DFT results

a collision-limit estimate on r2SCAN-D4//PBE0-D3(BJ) predicts that the gas-phase reaction BMe2(SiH3) → BMe(SiH3) + Me (remark: not checked against measurements) has a log10(k∞,max/s⁻¹) at 200 °C of -24.6, a log10(k∞,max/s⁻¹) at 300 °C of -17.1 and a log10(k∞,max/s⁻¹) at 400 °C of -11.9.

HSE06-D3//r2SCAN+rVV10 gives O2/aminated m-HfO2(001) (3.8 μ-NH2 and 3.8 μ-OH per nm²) (molecular adsorbate, areal density 0.95 nm⁻²) (remark: not checked against measurements; the surface is metastable, as it has a lower form) an E_ads (negative for stable adsorption) of -0.14 eV.

harmonic transition-state theory on r2SCAN+rVV10//rev-vdW-DF2 gives the reaction CH3C(CH2)CH2* → CH3C(CH)CH2* + H* on Mo(110) (remark: the same calculation in rev-vdW-DF2 missed its lab check on barriers) a log10 of the forward rate constant in s⁻¹ at 200 °C of 8.6, a log10 of the forward rate constant in s⁻¹ at 300 °C of 9.5, a log10 of the forward rate constant in s⁻¹ at 400 °C of 10.1 and a log10 of the reverse rate constant in s⁻¹ at 300 °C, per site at unit coverages of 5.0.

rev-vdW-DF2//r2SCAN+rVV10 predicts that the etch step NF3(g) → 3 F (each on 1 Ga) + N (on 1 N), which frees N2 (NF3 breaking its N-F bond) on clean GaN(10-10) surface (periodic slab with a lateral area of 0.99 nm²) (remark: not checked against measurements) has an activation barrier relative to the adsorbed reactants of 0.04 eV, a transition-state energy relative to the separated reactants of -0.24 eV, an Ea,rev of 7.39 eV and an overall reaction barrier, taken as the greatest climb from any state to one after it of 0.04 eV.

optB88-vdW//rev-vdW-DF2 predicts that cyclo[CH2CH2CH2CHCH] adsorbed on Ni/Si-terminated NiSi(010) (axes b < a < c) (remark: the same calculation in rev-vdW-DF2 missed its lab check) has an adsorption energy (negative values indicate binding) of -1.93 eV and an energy of formation from CH4(g) and H2(g) of 2.87 eV.

DFT (r2SCAN) gives a Ga atom (bonded to 4 O at 1.83 to 1.86 Å) in amorphous In-Ga-Zn oxide (In:Ga:Zn = 1:3:6) (defect-free, quenched sample 4) (remark: such values missed their lab check; a learned potential made the glass) a gallium-71 quadrupolar coupling C_Q of 18.0 MHz and an EFG tensor asymmetry of 0.43.

RPBE//r2SCAN+rVV10 predicts that a neutral Bi atom on Si's site in H-covered Si(001)-2×1 (2.36 nm² cell) (remark: r2SCAN+rVV10 missed its lab check) has a segregation energy from the ninth atomic layer to the second atomic layer (negative if favourable) of -0.35 eV, a segregation energy from the ninth atomic layer to the third atomic layer (between the dimer rows) (negative if favourable) of -0.25 eV, a segregation energy from the ninth atomic layer to the third atomic layer (under a dimer row) (negative if favourable) of 0.06 eV, a segregation energy from the ninth atomic layer to the fourth atomic layer (between the dimer rows) (negative if favourable) of -0.20 eV, a segregation energy from the ninth atomic layer to the fourth atomic layer (under a dimer row) (negative if favourable) of 0.15 eV and a segregation energy from the ninth atomic layer to the sixth atomic layer (negative if favourable) of -0.01 eV.

r2SCAN (VASP) gives Be replacing In at the coherent twin interface with (111) twin plane in InP [F-43m, No. 216] (twinned by rotation, not reflection, net charge -1) (remark: not checked against measurements; uncertain by about 0.005 eV from the potential step across the fault) a dopant segregation energy at the site closest to the fault plane, taken from the side of the polar fault with the lower dopant energy, negative values meaning segregation is favored of 0.039 eV and a minimum segregation energy over sites near the planar fault, for the side of the polar fault on which the defect has the lower energy, negative if bound to the fault of 0.002 eV.

HSE06 at r2SCAN's lattice gives B_{i} in Si (-1 charge state, slightly distorted from Cs to C1 symmetry) a mean B–Si distance over 2 neighbors of the defect B atom in a 64-site cell with one k-point of 1.961 Å.

r2SCAN molecular dynamics predicts that the recoil ejection of F from the surface of fluorinated monoclinic ZrO2(001), with 7.5 bridging F per nm² (outermost F atom with 2 F-Zr bonds to the surface, 8.43 eV recoil along the outward surface normal, 1.07 nm² cell, 0 K, single trajectory) (remark: the fragment may still share charge with the slab where its flight was stopped) has a potential energy gain after 56.61 fs of 5.98 eV.

r2SCAN on r2SCAN+rVV10 geometries gives a C atom (bonded to H and 2 O) of intact adsorbed HCOOH on bare Rh(111) (coverage 1.01 per nm²) (remark: at best metastable, as a reacted form is lower) a Q_Bader of C (ground state) of 1.61 e, a Q_Bader of C (final state, incl. core-hole charge) of 0.38 e and a number of electrons gained by the adsorbate on core-hole formation from Bader analysis, which overestimates the charge transfer of 0.91.

hybrid DFT (HSE06) gives Ta_{Hf} in ordered Hf0.5Zr0.5O2 [Cmmm, No. 65] (remark: this method missed its lab check on levels) a zero-phonon line for hole capture in charge state 0 of 4.52 eV, a lattice relaxation energy for hole capture by the 0 charge state of 1.09 eV, an average phonon energy for hole capture in charge state 0 of 80 meV, a Huang–Rhys factor S (lower bound, hole capture, q = 0) of 13.7, a classical barrier for nonradiative hole capture in charge state 0 of 2.70 eV and a PL peak position for radiative hole capture by the 0 charge state of 3.43 eV.